compound, case, theory, remark, mean initial-state ΔEB(O 1s) relative to the same atoms with no defect [eV]
amorphous In-Ga-O with In:Ga = 1:1, "12 O atoms (those within 4 Å of the defect) at interstitial H (charge -1; as H on metal; nearest metals Ga at 1.5 Å, In at 2.3 Å, Ga at 3.2 Å, In at 3.3 Å and Ga at 3.3 Å)", r2SCAN, "not checked against measurements; a learned potential made the glass; usually not the lowest form at this charge; without the cell's charged background, about 0.2 eV higher per unit of positive charge", -0.09
amorphous In-Ga-Zn oxide (In:Ga:Zn = 3:1:1), "13 O atoms (those within 4 Å of the defect) at an O vacancy (charge 0; the missing O was bonded to 2 In and 2 Zn; nearest metals In at 1.6 Å, In at 1.8 Å, Zn at 2.3 Å, Zn at 2.5 Å and Zn at 3.2 Å)", r2SCAN, not checked against measurements; a learned potential made the glass; includes a lasting rearrangement of the glass, 0.16